W$_{0.5}$Fe$_{0.5}$ [No. 229], random solid solution / r²SCAN / mean nearest neighbour distances (W–W): 2.66 Å / mean nearest neighbour distances (W–Fe): 2.63 Å / mean nearest neighbour distances (Fe–Fe): 2.58 Å
ZnSi$_{0.875}$Ge$_{0.125}$N$_{2}$ [No. 33], random solid solution / r²SCAN / mean nearest neighbour distances (Si–N): 1.75 Å / mean nearest neighbour distances (Ge–N): 1.84 Å
ScPt$_{0.476}$Ni$_{0.524}$Sn [No. 189], random solid solution / r²SCAN / mean nearest neighbour distances (Sc–Pt): 2.89 Å / mean nearest neighbour distances (Sc–Ni): 2.88 Å / mean nearest neighbour distances (Pt–Sn): 2.74 Å / mean nearest neighbour distances (Ni–Sn): 2.65 Å
Sr$_{2}$Ru$_{0.267}$Rh$_{0.733}$O$_{4}$ [No. 139], random solid solution / r²SCAN / mean nearest neighbour distances (Ru–O): 1.95 Å / mean nearest neighbour distances (Rh–O): 2.00 Å